Relaxed structures from a DFT study of interstitial Hf at the Frank partial of interstitial type in Si (Fd-3m)

They can include metastable forms and reference structures, such as a clean host or a free molecule. Learned potentials proposed many of the starting structures, and made any amorphous part.

The defect in the dipole's cell (HfSi624, charge +2), relaxed in r2SCAN:
625
Lattice="20.0514 -20.3168 -0.0005 20.2121 20.3168 -0.0013 0 0 15.3992" pbc="T T T"
Si 25.359 -12.409 0.017
Si 18.653 -9.761 0.014
Si 14.128 -9.153 -0.002
Si 20.902 -9.019 0.036
Si 14.141 -6.763 0.038
Si 18.803 9.019 0.035
Si 21.049 9.774 0.01
Si 14.344 12.385 0.018
Si 25.374 -10.068 0.054
Si 27.66 -9.549 0.099
Si 27.659 -7.171 0.112
Si 20.924 -6.668 0.075
Si 29.93 -6.618 0.116
Si 23.206 -5.992 0.097
Si 16.376 -5.898 0.063
Si 29.961 -4.236 0.145
Si 23.242 -3.613 0.132
Si 16.387 -3.519 0.115
Si 11.806 -2.806 0.117
Si 18.666 -2.744 0.123
Si 21.039 2.752 0.121
Si 27.9 2.925 0.088
Si 23.317 3.537 0.077
Si 16.457 3.6 0.135
Si 23.334 5.928 0.06
Si 16.501 5.975 0.096
Si 9.782 6.548 0.129
Si 18.778 6.668 0.073
Si 12.047 7.127 0.116
Si 12.046 9.505 0.099
Si 14.329 10.043 0.055
Si 25.536 -2.929 0.165
Si 18.711 -0.373 0.191
Si 20.989 0.381 0.175
Si 14.171 2.888 0.164
Si 9.761 4.154 0.174
Si 25.517 -0.505 0.255
Si 27.853 0.213 0.331
Si 14.181 0.47 0.277
Si 11.918 -0.296 0.424
Si 8.298 -1.333 1.468
Si 31.316 1.343 1.524
Si 6.01 -1.134 1.593
Si 33.627 1.137 1.625
Si 35.837 -1.951 1.744
Si 33.723 -1.125 1.673
Si 5.949 1.126 1.651
Si 3.837 1.953 1.738
Si 37.796 1.978 1.738
Si 22.083 18.351 1.73
Si 19.734 -19.15 1.753
Si 17.558 -15.998 1.833
Si 6.388 -4.755 1.837
Si 8.507 -3.627 1.837
Si 31.211 3.669 1.817
Si 33.327 4.798 1.826
Si 22.129 16.011 1.832
Si 19.935 19.157 1.751
Si 24.117 -16.066 1.867
Si 19.754 -15.209 1.852
Si 26.444 -13.262 1.942
Si 13.095 -13.19 1.857
Si 19.753 -12.879 1.894
Si 15.277 -12.223 1.881
Si 21.989 -12.157 1.916
Si 15.281 -9.865 1.92
Si 10.827 -9.536 1.883
Si 17.51 -9.018 1.942
Si 10.864 -7.166 1.881
Si 33.338 -4.753 1.898
Si 35.628 -4.254 1.869
Si 26.672 3.896 1.921
Si 6.363 4.732 1.896
Si 26.708 6.266 1.94
Si 28.881 7.299 1.872
Si 22.199 9.041 1.938
Si 28.897 9.662 1.877
Si 24.421 9.911 1.914
Si 17.71 12.15 1.917
Si 24.432 12.266 1.88
Si 19.942 12.883 1.893
Si 13.26 13.239 1.943
Si 26.617 13.237 1.86
Si 19.937 15.214 1.851
Si 28.746 -10.46 2.029
Si 22.008 -9.823 1.958
Si 24.286 -9.209 1.982
Si 31.012 -7.525 2.037
Si 24.303 -6.849 2.018
Si 17.523 -6.655 1.984
Si 26.589 -6.255 2.043
Si 12.988 -6.017 1.967
Si 19.788 -5.89 2.004
Si 12.973 -3.586 2.032
Si 19.813 -3.523 2.046
Si 15.236 -2.735 2.047
Si 24.469 2.824 2.035
Si 19.888 3.532 2.043
Si 19.919 5.896 2.001
Si 13.115 6.196 2.045
Si 22.178 6.678 1.979
Si 15.394 6.819 2.018
Si 8.698 7.48 2.039
Si 15.416 9.181 1.983
Si 17.689 9.815 1.957
Si 10.963 10.417 2.029
Si 26.627 -3.855 2.071
Si 28.927 -3.292 2.101
Si 22.112 -2.816 2.068
Si 22.082 -0.431 2.126
Si 17.577 0.422 2.123
Si 17.601 2.796 2.063
Si 10.796 3.15 2.134
Si 13.076 3.792 2.08
Si 15.31 -0.342 2.175
Si 24.374 0.289 2.198
Si 10.88 0.716 2.425
Si 28.869 -0.934 2.509
Hf 26.898 1.248 2.468
Si 8.825 -0.066 3.332
Si 30.841 0.021 3.396
Si 5.032 -1.922 3.54
Si 32.543 -1.615 3.599
Si 2.876 -1.158 3.645
Si 7.149 1.595 3.571
Si 34.625 1.936 3.559
Si 20.749 -18.345 3.68
Si 36.836 -1.148 3.667
Si 2.837 1.154 3.662
Si 36.786 1.165 3.65
Si 34.51 4.23 3.748
Si 30.041 4.346 3.735
Si 18.924 18.351 3.68
Si 20.829 -16.005 3.772
Si 23.047 -15.27 3.795
Si 16.467 -15.23 3.764
Si 23.078 -12.958 3.839
Si 16.431 -12.909 3.805
Si 18.643 -12.109 3.823
Si 11.978 -10.182 3.811
Si 14.137 -9.14 3.849
Si 7.577 -7.678 3.793
Si 9.714 -6.524 3.799
Si 5.182 -4.209 3.753
Si 9.731 -4.137 3.785
Si 32.259 -3.903 3.823
Si 7.447 3.877 3.818
Si 30.042 6.689 3.795
Si 32.169 7.787 3.786
Si 25.578 9.226 3.848
Si 27.746 10.278 3.814
Si 21.054 12.115 3.821
Si 23.263 12.931 3.803
Si 16.619 12.952 3.84
Si 16.646 15.266 3.797
Si 23.226 15.25 3.762
Si 18.86 16.009 3.772
Si 25.359 -12.408 3.868
Si 25.374 -10.067 3.907
Si 18.645 -9.771 3.865
Si 20.892 -9.034 3.887
Si 14.145 -6.755 3.889
Si 20.908 -6.689 3.928
Si 23.184 -6.027 3.949
Si 16.38 -5.894 3.915
Si 27.976 3.203 3.856
Si 23.329 5.93 3.907
Si 16.501 5.975 3.946
Si 18.778 6.668 3.925
Si 25.549 6.838 3.908
Si 18.803 9.019 3.885
Si 21.05 9.774 3.862
Si 14.328 10.043 3.907
Si 14.344 12.386 3.87
Si 27.661 -9.548 3.952
Si 27.66 -7.17 3.971
Si 29.929 -6.607 3.982
Si 29.955 -4.218 4.035
Si 23.216 -3.664 3.992
Si 16.389 -3.516 3.965
Si 25.499 -3.02 4.007
Si 11.805 -2.807 3.968
Si 18.668 -2.742 3.978
Si 18.714 -0.371 4.039
Si 21.037 2.754 3.972
Si 14.171 2.889 4.014
Si 23.313 3.544 3.975
Si 16.457 3.6 3.986
Si 9.761 4.154 4.024
Si 9.782 6.549 3.98
Si 12.047 7.127 3.967
Si 12.046 9.505 3.951
Si 20.991 0.384 4.059
Si 14.18 0.47 4.127
Si 25.46 -0.647 4.178
Si 11.917 -0.296 4.275
Si 27.799 -0.148 4.41
Si 8.297 -1.333 5.319
Si 31.347 1.357 5.336
Si 6.009 -1.134 5.444
Si 33.736 -1.119 5.523
Si 5.948 1.127 5.501
Si 33.644 1.144 5.463
Si 19.735 -19.15 5.599
Si 35.845 -1.951 5.596
Si 3.836 1.953 5.587
Si 37.797 1.977 5.582
Si 22.083 18.352 5.58
Si 19.935 19.157 5.6
Si 24.117 -16.066 5.717
Si 17.558 -15.998 5.683
Si 19.754 -15.209 5.702
Si 13.089 -13.196 5.712
Si 19.753 -12.879 5.745
Si 15.272 -12.227 5.735
Si 10.819 -9.552 5.738
Si 10.861 -7.177 5.735
Si 6.387 -4.754 5.688
Si 35.628 -4.252 5.72
Si 8.507 -3.626 5.688
Si 31.172 3.672 5.658
Si 6.363 4.731 5.746
Si 33.303 4.792 5.676
Si 28.851 7.253 5.734
Si 28.893 9.626 5.739
Si 24.432 12.267 5.733
Si 19.942 12.883 5.743
Si 26.616 13.239 5.713
Si 19.937 15.214 5.701
Si 22.129 16.012 5.682
Si 26.444 -13.262 5.793
Si 21.988 -12.157 5.767
Si 15.278 -9.869 5.773
Si 22.008 -9.824 5.809
Si 24.285 -9.208 5.836
Si 17.507 -9.021 5.795
Si 17.521 -6.659 5.837
Si 12.986 -6.022 5.818
Si 33.338 -4.752 5.753
Si 26.755 3.671 5.841
Si 26.726 6.097 5.823
Si 22.181 6.675 5.834
Si 22.199 9.039 5.79
Si 15.417 9.181 5.833
Si 17.69 9.814 5.807
Si 24.42 9.913 5.774
Si 17.71 12.15 5.767
Si 13.26 13.24 5.797
Si 28.746 -10.461 5.881
Si 31.013 -7.526 5.895
Si 24.304 -6.849 5.874
Si 26.587 -6.248 5.902
Si 19.784 -5.891 5.856
Si 26.622 -3.848 5.942
Si 12.972 -3.589 5.883
Si 19.816 -3.527 5.899
Si 22.105 -2.805 5.918
Si 15.235 -2.736 5.898
Si 24.509 2.749 5.872
Si 17.602 2.795 5.913
Si 19.889 3.531 5.897
Si 13.076 3.792 5.93
Si 19.921 5.895 5.852
Si 13.115 6.196 5.895
Si 15.394 6.819 5.869
Si 8.698 7.479 5.89
Si 10.963 10.416 5.881
Si 28.913 -3.26 6.017
Si 22.135 -0.423 5.979
Si 15.31 -0.343 6.023
Si 24.401 0.346 6.037
Si 17.578 0.42 5.973
Si 10.796 3.15 5.984
Si 10.88 0.716 6.275
Si 28.862 -0.875 6.408
Si 8.825 -0.065 7.182
Si 30.879 0.071 7.213
Si 5.03 -1.921 7.391
Si 32.545 -1.602 7.446
Si 7.148 1.595 7.421
Si 34.638 1.94 7.402
Si 20.745 -18.345 7.53
Si 2.874 -1.156 7.496
Si 36.841 -1.145 7.519
Si 2.834 1.155 7.511
Si 36.794 1.168 7.499
Si 18.927 18.352 7.531
Si 20.828 -16.005 7.623
Si 23.046 -15.271 7.645
Si 16.463 -15.228 7.611
Si 9.713 -6.526 7.65
Si 5.181 -4.208 7.603
Si 9.73 -4.139 7.635
Si 29.974 4.184 7.62
Si 34.504 4.233 7.594
Si 29.998 6.577 7.643
Si 32.132 7.734 7.639
Si 27.788 12.635 7.642
Si 16.647 15.266 7.646
Si 23.225 15.251 7.613
Si 18.861 16.01 7.622
Si 23.078 -12.959 7.689
Si 16.434 -12.906 7.655
Si 25.359 -12.408 7.719
Si 18.647 -12.103 7.674
Si 11.962 -10.219 7.662
Si 18.652 -9.763 7.716
Si 14.123 -9.158 7.7
Si 20.9 -9.02 7.737
Si 14.139 -6.768 7.739
Si 32.253 -3.891 7.672
Si 7.447 3.877 7.668
Si 25.563 6.82 7.739
Si 18.804 9.018 7.735
Si 25.583 9.209 7.699
Si 21.05 9.773 7.712
Si 27.744 10.274 7.664
Si 21.054 12.114 7.671
Si 14.344 12.385 7.722
Si 23.263 12.931 7.655
Si 16.62 12.952 7.689
Si 25.375 -10.068 7.758
Si 27.661 -9.548 7.803
Si 27.661 -7.17 7.823
Si 20.924 -6.669 7.777
Si 29.931 -6.612 7.843
Si 23.203 -5.988 7.798
Si 16.374 -5.9 7.765
Si 23.246 -3.612 7.84
Si 16.386 -3.521 7.815
Si 11.805 -2.808 7.818
Si 18.665 -2.743 7.826
Si 21.053 2.747 7.816
Si 27.919 2.831 7.775
Si 23.335 3.529 7.795
Si 16.458 3.599 7.836
Si 23.341 5.915 7.755
Si 16.502 5.974 7.796
Si 9.782 6.548 7.83
Si 18.779 6.667 7.775
Si 12.048 7.126 7.817
Si 12.047 9.504 7.802
Si 14.329 10.043 7.757
Si 29.953 -4.23 7.901
Si 25.532 -2.909 7.865
Si 18.716 -0.372 7.889
Si 20.991 0.374 7.891
Si 14.172 2.887 7.864
Si 9.761 4.154 7.874
Si 25.531 -0.484 7.985
Si 14.181 0.469 7.976
Si 11.918 -0.297 8.124
Si 27.787 0.293 8.142
Si 8.297 -1.333 9.168
Si 31.388 1.355 9.194
Si 6.009 -1.133 9.293
Si 33.675 1.144 9.313
Si 35.848 -1.953 9.446
Si 33.741 -1.119 9.372
Si 5.945 1.127 9.351
Si 3.832 1.953 9.438
Si 37.797 1.98 9.436
Si 22.081 18.355 9.431
Si 19.733 -19.148 9.452
Si 17.555 -15.996 9.532
Si 6.386 -4.754 9.537
Si 8.506 -3.626 9.537
Si 31.194 3.657 9.523
Si 33.31 4.79 9.531
Si 22.127 16.016 9.53
Si 19.932 19.159 9.452
Si 24.117 -16.066 9.567
Si 19.752 -15.207 9.551
Si 26.444 -13.262 9.643
Si 13.086 -13.201 9.56
Si 19.756 -12.876 9.594
Si 15.269 -12.228 9.583
Si 21.991 -12.152 9.617
Si 15.278 -9.871 9.621
Si 10.815 -9.562 9.585
Si 17.506 -9.02 9.643
Si 10.861 -7.184 9.583
Si 33.339 -4.746 9.597
Si 35.631 -4.254 9.569
Si 6.363 4.731 9.597
Si 28.845 7.228 9.575
Si 22.201 9.034 9.638
Si 28.893 9.608 9.581
Si 24.422 9.907 9.618
Si 17.71 12.149 9.616
Si 24.432 12.263 9.582
Si 19.942 12.883 9.593
Si 13.26 13.244 9.646
Si 26.615 13.239 9.561
Si 19.937 15.214 9.551
Si 28.747 -10.461 9.731
Si 22.013 -9.818 9.658
Si 24.289 -9.197 9.683
Si 31.015 -7.531 9.747
Si 24.311 -6.834 9.719
Si 17.522 -6.659 9.685
Si 26.592 -6.223 9.745
Si 12.983 -6.027 9.667
Si 19.785 -5.889 9.704
Si 12.972 -3.592 9.732
Si 19.816 -3.526 9.746
Si 15.233 -2.738 9.747
Si 24.481 2.746 9.731
Si 19.895 3.528 9.737
Si 26.735 3.614 9.696
Si 19.924 5.891 9.7
Si 26.728 6.059 9.653
Si 13.116 6.194 9.744
Si 22.185 6.67 9.676
Si 15.394 6.818 9.718
Si 8.698 7.479 9.74
Si 15.417 9.18 9.683
Si 17.69 9.814 9.657
Si 10.964 10.413 9.733
Si 26.629 -3.814 9.779
Si 28.906 -3.176 9.834
Si 22.104 -2.797 9.764
Si 22.13 -0.42 9.821
Si 17.577 0.419 9.821
Si 17.605 2.794 9.761
Si 10.797 3.149 9.833
Si 13.077 3.79 9.779
Si 15.31 -0.344 9.874
Si 24.394 0.349 9.871
Si 28.825 -0.728 10.133
Si 10.881 0.715 10.124
Si 8.825 -0.065 11.031
Si 30.865 0.072 11.054
Si 5.031 -1.919 11.24
Si 32.537 -1.595 11.29
Si 2.874 -1.156 11.346
Si 7.148 1.595 11.27
Si 34.641 1.94 11.262
Si 20.742 -18.344 11.383
Si 36.837 -1.146 11.372
Si 2.832 1.155 11.364
Si 36.796 1.167 11.354
Si 34.508 4.233 11.449
Si 18.924 18.352 11.383
Si 20.828 -16.003 11.471
Si 23.047 -15.269 11.494
Si 16.466 -15.227 11.463
Si 23.08 -12.956 11.538
Si 16.434 -12.905 11.503
Si 18.647 -12.102 11.522
Si 11.961 -10.221 11.51
Si 14.123 -9.159 11.548
Si 9.712 -6.528 11.497
Si 5.18 -4.206 11.451
Si 9.73 -4.14 11.483
Si 32.258 -3.885 11.519
Si 7.447 3.876 11.518
Si 29.97 4.183 11.468
Si 29.995 6.575 11.489
Si 32.13 7.732 11.487
Si 25.586 9.198 11.54
Si 27.745 10.266 11.505
Si 21.054 12.113 11.52
Si 27.789 12.63 11.487
Si 23.259 12.937 11.497
Si 16.621 12.951 11.539
Si 16.649 15.265 11.496
Si 23.223 15.255 11.46
Si 18.862 16.01 11.472
Si 25.36 -12.404 11.568
Si 25.376 -10.062 11.605
Si 18.652 -9.762 11.564
Si 27.662 -9.54 11.65
Si 20.901 -9.018 11.585
Si 14.139 -6.768 11.588
Si 20.925 -6.667 11.625
Si 23.205 -5.984 11.645
Si 16.374 -5.9 11.613
Si 27.904 2.841 11.643
Si 23.319 3.535 11.644
Si 23.338 5.916 11.605
Si 16.502 5.973 11.645
Si 18.78 6.667 11.621
Si 25.567 6.802 11.572
Si 18.803 9.018 11.583
Si 12.049 9.498 11.65
Si 21.049 9.771 11.559
Si 14.329 10.043 11.606
Si 14.345 12.386 11.569
Si 27.66 -7.158 11.664
Si 29.926 -6.589 11.677
Si 29.949 -4.191 11.712
Si 23.247 -3.608 11.684
Si 16.387 -3.521 11.664
Si 25.532 -2.902 11.709
Si 11.805 -2.809 11.667
Si 18.665 -2.743 11.674
Si 18.716 -0.372 11.738
Si 20.991 0.376 11.735
Si 21.044 2.748 11.668
Si 14.173 2.888 11.713
Si 16.46 3.599 11.683
Si 9.761 4.153 11.724
Si 9.782 6.546 11.679
Si 12.049 7.122 11.666
Si 25.523 -0.48 11.823
Si 14.181 0.469 11.826
Si 11.918 -0.297 11.974
Si 27.769 0.316 11.953
Si 8.297 -1.332 13.017
Si 31.371 1.362 13.041
Si 6.009 -1.133 13.143
Si 33.724 -1.118 13.224
Si 5.948 1.127 13.201
Si 33.662 1.146 13.166
Si 19.729 -19.149 13.307
Si 35.835 -1.951 13.296
Si 3.835 1.953 13.287
Si 37.79 1.979 13.293
Si 22.082 18.353 13.281
Si 19.934 19.158 13.302
Si 24.116 -16.066 13.416
Si 17.561 -15.996 13.38
Si 19.757 -15.206 13.4
Si 13.088 -13.196 13.408
Si 19.756 -12.876 13.443
Si 15.272 -12.226 13.431
Si 10.818 -9.557 13.433
Si 10.862 -7.18 13.431
Si 6.386 -4.752 13.383
Si 33.34 -4.748 13.443
Si 35.631 -4.253 13.417
Si 8.506 -3.625 13.384
Si 31.185 3.667 13.374
Si 6.362 4.731 13.445
Si 33.309 4.794 13.383
Si 28.85 7.238 13.423
Si 28.895 9.617 13.429
Si 24.415 9.92 13.448
Si 24.429 12.273 13.422
Si 19.942 12.883 13.442
Si 26.614 13.241 13.404
Si 19.937 15.214 13.401
Si 22.129 16.013 13.382
Si 26.444 -13.263 13.491
Si 21.991 -12.152 13.466
Si 15.279 -9.869 13.469
Si 22.013 -9.817 13.507
Si 24.289 -9.198 13.532
Si 17.508 -9.019 13.492
Si 17.523 -6.658 13.534
Si 12.985 -6.024 13.516
Si 26.717 3.639 13.549
Si 26.727 6.083 13.504
Si 22.182 6.673 13.524
Si 22.199 9.037 13.488
Si 15.417 9.18 13.532
Si 17.69 9.814 13.506
Si 17.711 12.149 13.467
Si 13.26 13.242 13.492
Si 28.746 -10.46 13.576
Si 31.014 -7.53 13.578
Si 24.31 -6.835 13.566
Si 26.592 -6.227 13.593
Si 19.786 -5.889 13.552
Si 26.624 -3.817 13.619
Si 12.972 -3.59 13.582
Si 19.816 -3.526 13.594
Si 22.105 -2.8 13.61
Si 15.234 -2.737 13.596
Si 24.476 2.748 13.573
Si 17.603 2.795 13.613
Si 19.89 3.531 13.587
Si 13.077 3.79 13.629
Si 19.921 5.895 13.55
Si 13.116 6.194 13.595
Si 15.394 6.818 13.567
Si 8.698 7.479 13.588
Si 10.964 10.413 13.574
Si 28.91 -3.213 13.674
Si 22.127 -0.424 13.667
Si 15.31 -0.344 13.724
Si 17.578 0.42 13.669
Si 24.391 0.352 13.714
Si 10.797 3.149 13.683
Si 28.872 -0.759 13.888
Si 10.881 0.715 13.973
Si 8.826 -0.066 14.881
Si 30.863 0.084 14.913
Si 5.032 -1.922 15.09
Si 32.523 -1.601 15.144
Si 7.15 1.595 15.12
Si 34.617 1.939 15.122
Si 20.747 -18.345 15.232
Si 2.876 -1.158 15.196
Si 36.835 -1.148 15.219
Si 2.836 1.154 15.213
Si 36.78 1.165 15.21
Si 18.923 18.352 15.231
Si 20.829 -16.005 15.322
Si 23.047 -15.27 15.344
Si 16.474 -15.226 15.31
Si 7.576 -7.672 15.334
Si 9.714 -6.521 15.344
Si 5.182 -4.21 15.301
Si 9.731 -4.135 15.332
Si 29.985 4.22 15.328
Si 34.517 4.234 15.293
Si 30.009 6.608 15.34
Si 32.143 7.749 15.336
Si 27.745 10.286 15.347
Si 23.263 12.93 15.349
Si 23.226 15.25 15.311
Si 16.647 15.266 15.346
Si 18.86 16.009 15.322
Si 23.078 -12.959 15.388
Si 16.436 -12.904 15.352
Si 18.649 -12.101 15.371
Si 11.967 -10.207 15.359
Si 32.262 -3.895 15.366
Si 7.447 3.877 15.367
Si 25.544 6.863 15.391
Si 25.575 9.245 15.375
Si 21.054 12.115 15.37
Si 16.62 12.952 15.389
